Simulation summary

HSE06-D3(BJ)//r²SCAN+rVV10 gives the reaction Zr* + 4 F* + 4 Si(CH3)3(OCH3)(g) → Zr(OCH3)4(g) + 4 SiF(CH3)3(g) at the added Zr atom (originally bonded to 6 F) on β-ZrF<sub>4</sub>(100) bearing one additional ZrF<sub>4</sub> unit (simulation cell with a 1.54 nm² cross-section parallel to the surface) (remark: r2SCAN+rVV10 missed its lab check on which materials etch) an overall energy of reaction per atom etched of 1.34 eV.
rev-vdW-DF2//r²SCAN+rVV10 gives the reaction Zr* + 4 F* + PMe3(g) → Zr vacancy + ZrF4(PMe3)(g) at a top Zr atom (originally bonded to 6 F) on amorphous ZrF<sub>4</sub> (a-ZrF<sub>4</sub>) (simulation cell with a 1.39 nm² cross-section parallel to the surface) (remark: not checked against measurements; one site of one small amorphous model) an overall energy of reaction per atom etched of 1.60 eV.
r²SCAN+rVV10 gives the reaction Al* + 3 F* + 3 SiBr4(g) → Al vacancy + AlBr3(g) + 3 SiFBr3(g) at a top Al atom (originally bonded to 6 F) on α-AlF<sub>3</sub>(01-12) at its sixfold-coordinated site (simulation cell with a 1.92 nm² cross-section parallel to the surface) (remark: this method missed its lab check on which materials etch) an overall energy of reaction per atom etched of 4.78 eV.
HSE06-D3(BJ)//r²SCAN+rVV10 predicts that the reaction Co* + 2 Cl* + 2 C2H6(g) → Co(C2H5)2(g) + 2 HCl(g) at the added Co atom (originally bonded to 4 Cl) on CoCl2(10-14) with one added CoCl2 unit (1.49 nm² cell) (remark: r2SCAN+rVV10 missed its lab check on which materials etch; another spin state is close in energy) has an overall energy of reaction per atom etched of 5.67 eV.
RPBE//r²SCAN+rVV10 predicts that the etch reaction SnF4(s) + 2 NMe3(g) → SnF4(NMe3)2(g) of bulk SnF4 (I4/mmm) (remark: only r2SCAN+rVV10 has a lab check's verdict) has an overall energy of reaction per atom etched of -1.21 eV.
RPBE//r²SCAN+rVV10 gives the reaction Cu* + 2 Cl* + 2 SMe2(g) → Cu vacancy + CuCl2(SMe2)2(g) at a top Cu atom (originally bonded to 4 Cl) on CuCl<sub>2</sub> (001) surface (simulation cell with a 1.67 nm² cross-section parallel to the surface) (remark: not checked against measurements; a lower magnetic state may exist; its electronic state is in doubt) an overall energy of reaction per atom etched of 0.11 eV.
RPBE//r²SCAN+rVV10 gives the reaction Zr* + 4 F* + Hdmae(g) → Zr vacancy + ZrF3(dmae)(g) + HF(g) (dmae = 2-dimethylaminoethoxide) at a top Zr atom (originally bonded to 6 F; already out on the surface, 6.4 Å from its lattice site) on fluorinated (-111) facet of m-ZrO<sub>2</sub> carrying 18.0 F per square nanometre (1.33 nm² supercell with the surface rebuilt) (remark: r2SCAN+rVV10 missed its lab check on which materials etch; the surface has many rebuilt forms, and lower ones may exist; the surface is metastable, as it has a lower form) an overall energy of reaction per atom etched of 1.08 eV.
HSE06-D3(BJ)//r²SCAN+rVV10 gives the etch reaction GaF3(s) + 2 iPrOH(g) → GaF(OiPr)2(g) + 2 HF(g) of bulk crystalline GaF<sub>3</sub> (R-3c) (remark: only r2SCAN+rVV10 has a lab check's verdict) an overall energy of reaction per atom etched of 2.89 eV.
ωB97M-V//r²SCAN+rVV10 gives the reaction Pb* + 2 F* + 2 HBr(g) → Pb vacancy + PbBr2(g) + 2 HF(g) at a top Pb atom (originally bonded to 7 F) on β-PbF2(111) (1.35 nm² cell) (remark: r2SCAN+rVV10 missed its lab check on which materials etch; may include a rearrangement of the surface; the vacancy's form may be peculiar to r2SCAN+rVV10) an overall energy of reaction per atom etched of 1.69 eV.